With PET-OMat-S+D3(BJ) (machine-learned potential), we obtain for the (1 0 0) surface plane of In2NAs (Pmn21, No. 31) (5.8 Å film) a specific surface energy of 0.74 J m-2.